We ran PET-OMat-S (machine-learned potential) on Li3CdSc8Ni4 (I4/mmm) and found that its bulk elastic modulus is 55 GPa. When KIrTe2 (P-3m1) is calculated with SevenNet-0 (machine-learned potential), the bulk elastic modulus is 42 GPa. We ran PET-OMat-S (machine-learned potential) on CoNiPt2 (Pmm2) and found that its bulk elastic modulus is 186 GPa. When MoFeGaC (P-3m1) is calculated with r2SCAN, the bulk elastic modulus is 193 GPa. We ran PET-OMat-S (machine-learned potential) on Li2MgGeTe4 (I-4) and found that its bulk elastic modulus is 24 GPa. When Mo2Ag2NiAl3 (P4mm) is calculated with r2SCAN, the bulk elastic modulus is 152 GPa. When TlUF6 (R-3) is calculated with r2SCAN (remark: doubtful), the bulk elastic modulus is 21 GPa. When Mn2C (P63/mmc) (on the lattice of Mn2N) is calculated with PBEsol, the bulk elastic modulus is 367 GPa. We ran SevenNet-0 (machine-learned potential) on CaZrP2O8 (C2/m) and found that its bulk elastic modulus is 58 GPa. When NaGaP (C2/m) is calculated with PBEsol, the bulk elastic modulus is 42 GPa. We ran EAM (force field) on Co2Cu4Al (C2/m) (remark: doubtful: it relaxed to a cell whose proportions differ from the given one's by over 8%) and found that its bulk elastic modulus is 95 GPa. We ran r2SCAN on NiCdC6N6 (Fm-3m) and found that its bulk elastic modulus is 48 GPa. When LaIr2 (Fd-3m) is calculated with HSE06, the bulk elastic modulus is 192 GPa. We ran MACE-MPA-0 (machine-learned potential) on CrNi5Cu2 (I4/mmm) and found that its bulk elastic modulus is 179 GPa. When Sr2Cu2BiSb (P-4m2) (on the lattice of Ca2Cu2BiSb) is calculated with PBEsol, the bulk elastic modulus is 82 GPa. We ran rVV10 on HfReS2Se2 (P-3m1) and found that its bulk elastic modulus is 39 GPa. We ran PBEsol on CdMgSeTe (Pmn21) (on the lattice of HgMgSeTe) and found that its bulk elastic modulus is 42 GPa. We ran SevenNet-l3i5 (machine-learned potential) on YCuF6 (R-3) and found that its bulk elastic modulus is 11 GPa. We ran PBEsol+U on cubic BaMoO3 and found that its bulk elastic modulus is 198 GPa. When Cs2MgSnS4 (I-42m) is calculated with r2SCAN, the bulk elastic modulus is 24 GPa. In experiments on TiS2 (P-3m1), the bulk modulus is 45.9 GPa. When TiS2 (Pa-3) is calculated with r²SCAN+D3(BJ), the bulk elastic modulus is 115 GPa. When Mg6NiGa2 (P-62m) is calculated with SevenNet-l3i5 (machine-learned potential), the bulk elastic modulus is 51 GPa. When Ca2Cu2Zn (Immm) is calculated with PBEsol, the bulk elastic modulus is 52 GPa. When CdAl4Sb4Te (R3m) is calculated with PET-OMAD-S (machine-learned potential), the bulk elastic modulus is 50 GPa.